First-principles data

orthorhombic Hf3PbO8 (space group Immm) was studied in r2SCAN meta-GGA, where its mean electron effective mass equals 0.45 electron masses.